According to r²SCAN, wurtzite magnesium sulphide [P63mc, hexagonal] has an elastic constant C33 of 89.37 GPa, an elastic constant C44 of 20.03 GPa, a Poisson's ratio (Hill average) of 0.345, a longitudinal speed of sound in a polycrystal of 6.553 km/s, a transverse speed of sound in a polycrystal of 3.188 km/s and an elastic Debye temperature of 377.4 K.
At the r²SCAN level, Cu2Cd3Ca2 [C2/m, monoclinic] (biaxially strained by +0.8% in the (001) plane) shows a density of states within about 0.2 eV of the Fermi level of 0.443 states/eV per atom, an energy relative to the unstrained cell of 0.615 meV/atom and a mean in-plane stress, positive in tension of 0.566 GPa.
According to GGA-PBEsol, CoInCu4 [Pm] has a mean distance from the Cu site to its 12 nearest neighbours of 2.622 Å.
At the HSE level, Sc4P3Bi [Pm-3m, cubic] shows a volume of 20.8 Å³ per atom.